DFT results

Ag10Te4SeS (C2)
functional: DFT (r2SCAN)
theoretical electronic band gap: 0.00 eV

Ga2PAs (P21/m), (010) surface, 9.8 Å film
functional: PET-OMAD-S (machine-learned potential)
specific surface energy: 0.75 J/m²

Rh5Si3 (Pbam)
functional: DFT-PBEsol
electronic DOS in a window of about ±0.4 eV centered on the Fermi energy: 0.475 states/eV per atom

CaCu3O12Si4 (Im-3)
functional: PBEsol+DMFT
largest persistent d-electron local moment in the paramagnet: 0.869 Bohr magnetons
max. d-shell μ_inst: 0.940 Bohr magnetons

Co2Cu5(001) (C2/m), 7.6-Å-thick slab
functional: r²SCAN+rVV10
vacuum work function: 4.61 eV

Co4Ge4Sn2Y(100) (I-42m), 9.8-Å-thick slab
functional: DFT-PBEsol
electronic DOS in a window of about ±0.2 eV centered on the Fermi energy: 0.666 states/eV per atom

β-Y2Si2O7 (C2/m)
functional: hybrid DFT (HSE06)
theoretical max. energy gap near EF: 6.606 eV
theoretical energy separation between the highest filled and lowest empty states: 6.606 eV

Pd2Pt3Zn4 (P-3m1)
functional: DFT-PBEsol
bulk modulus B0: 192 GPa

Bi4S5Se3 (Cm)
functional: rev-vdW-DF2
volume: 25.4 A^3/atom

CdZn6O7 (Imm2), neutral O vacancy (site 4 of 4), 28-atom cell
functional: DFT (r2SCAN)
theoretical max. energy gap near EF: 1.140 eV
theoretical energy separation between the highest filled and lowest empty states: 1.140 eV

NbRu6Ta2Ti3 (I4/mmm)
functional: rev-vdW-DF2
electronic DOS in a window of about ±0.4 eV centered on the Fermi energy: 1.127 states/eV per atom

Li3AlGa2O6 (Cm), neutral O vacancy (site 3 of 4), 36-atom cell
functional: DFT-PBEsol
theoretical max. energy gap near EF: 1.593 eV
theoretical energy separation between the highest filled and lowest empty states: 1.593 eV